Computed values

the reaction Ta(CH3C(CH2)(CH3)N)* → Ta* + CH3C(CH2)(CH3)N* on Si-terminated TaSi2(10-12)
functional: r²SCAN+rVV10//rev-vdW-DF2
remark: this method puts whole depositions too far uphill
reaction energy (each species adsorbed separately): 0.45 eV